DFT results

amorphous gallium zinc oxide with an atomic Ga:Zn ratio of 2:1, nearest metal to an H on metal at interstitial H (charge -1) / LAK on r²SCAN geometries (remark: such values missed their lab check; a learned potential made the glass; some sites include a lasting rearrangement of the glass; most sites probably have a lower form) / ⁶⁷Zn QCC magnitude (C_Q), avg. of 8 sites where the metal is Zn 22.5 MHz / minimum magnitude of the ⁶⁷Zn quadrupolar coupling constant C_Q over 8 sites where that atom is Zn 12.1 MHz / largest absolute ⁶⁷Zn quadrupole coupling constant C_Q among 8 sites occupied by Zn 57.5 MHz / site-to-site variation in the absolute ⁶⁷Zn quadrupole coupling constant C_Q (1σ, 8 zinc sites) 14.9 MHz / average magnitude of C_Q(⁷¹Ga) over 24 such Ga sites 21.0 MHz / ⁷¹Ga nuclear quadrupole coupling constant C_Q (smallest absolute value, 24 sites with Ga in that position) 9.6 MHz
InGaZnO₄ (amorphous), metal with a share of the trapped electrons at an O vacancy holding one H (charge -1; with two electrons trapped on metals) / LAK on r²SCAN geometries (remark: such values missed their lab check; a learned potential made the glass; some sites may ionize in a larger cell; some sites include a lasting rearrangement of the glass; most sites are probably less stable than at charge +1) / ⁶⁷Zn QCC magnitude (C_Q), avg. of 27 sites where the metal is Zn 22.1 MHz / minimum magnitude of the ⁶⁷Zn quadrupolar coupling constant C_Q over 27 sites where that atom is Zn 9.7 MHz / largest absolute ⁶⁷Zn quadrupole coupling constant C_Q among 27 sites occupied by Zn 49.1 MHz / site-to-site variation in the absolute ⁶⁷Zn quadrupole coupling constant C_Q (1σ, 27 zinc sites) 10.1 MHz / mean absolute value of C_Q(Zn-67) over the 5 sites bonded to 2 O plus 1 H 28.5 MHz / mean abs(C_Q) of ⁶⁷Zn over 15 sites coordinated by 3 O 19.6 MHz
amorphous indium gallium zinc oxide with an atomic ratio of In:Ga:Zn = 1:1:4, nearest metal to an H on metal at interstitial H (charge -1) / HSE06 on r²SCAN geometries (remark: such values missed their lab check; a learned potential made the glass; some sites include a lasting rearrangement of the glass; most sites probably have a lower form) / ⁶⁷Zn QCC magnitude (C_Q), avg. of 17 sites where the metal is Zn 20.3 MHz / minimum magnitude of the ⁶⁷Zn quadrupolar coupling constant C_Q over 17 sites where that atom is Zn 6.1 MHz / largest absolute ⁶⁷Zn quadrupole coupling constant C_Q among 17 sites occupied by Zn 36.7 MHz / site-to-site variation in the absolute ⁶⁷Zn quadrupole coupling constant C_Q (1σ, 17 zinc sites) 8.2 MHz / mean absolute value of C_Q(Zn-67) over the 14 sites bonded to 3 O plus 1 H 20.5 MHz / mean absolute value of C_Q(Zn-67) over the 3 sites bonded to 4 O plus 1 H 19.1 MHz
amorphous gallium zinc oxide with an atomic Ga:Zn ratio of 1:1, metal with a share of the trapped electrons at an O vacancy (charge 0) / r2SCAN (remark: such values missed their lab check; a learned potential made the glass; some sites include a lasting rearrangement of the glass) / ⁶⁷Zn QCC magnitude (C_Q), avg. of 21 sites where the metal is Zn 26.2 MHz / minimum magnitude of the ⁶⁷Zn quadrupolar coupling constant C_Q over 21 sites where that atom is Zn 15.2 MHz / largest absolute ⁶⁷Zn quadrupole coupling constant C_Q among 21 sites occupied by Zn 53.4 MHz / site-to-site variation in the absolute ⁶⁷Zn quadrupole coupling constant C_Q (1σ, 21 zinc sites) 10.1 MHz / mean abs(C_Q) of ⁶⁷Zn over 5 sites coordinated by 2 O 40.5 MHz / mean abs(C_Q) of ⁶⁷Zn over 16 sites coordinated by 3 O 21.7 MHz
amorphous In-Ga-Zn oxide (In:Ga:Zn = 4:2:3), metal with a share of the trapped electrons at an O vacancy holding one H (charge -1; with two electrons trapped on metals) / r2SCAN (remark: such values missed their lab check; a learned potential made the glass; most sites may ionize in a larger cell; most sites are probably less stable than at charge +1) / ⁶⁷Zn QCC magnitude (C_Q), avg. of 5 sites where the metal is Zn 16.1 MHz / minimum magnitude of the ⁶⁷Zn quadrupolar coupling constant C_Q over 5 sites where that atom is Zn 11.5 MHz / largest absolute ⁶⁷Zn quadrupole coupling constant C_Q among 5 sites occupied by Zn 26.4 MHz / site-to-site variation in the absolute ⁶⁷Zn quadrupole coupling constant C_Q (1σ, 5 zinc sites) 6.0 MHz